Computed values

With r2SCAN+rVV10, we obtain for the band of the Hf-O stretch of O bonded to B and Hf (one mode per cell) at the reacting site after the step B-O-H* + HfCl4 → B-O-HfCl3* + HCl (earlier: BCl3 binds at O-H and loses Cl as HCl, then H2O replaces the grafted group's Cl with OH, releasing HCl (twice)) on α-cristobalite SiO2(101) with 4.9 single silanols per nm² (1.6 nm² cell) (remark: the product may have lower forms; less sure, as it couples to atoms that were held) a band composition (share of the assigned motion) of 51 %.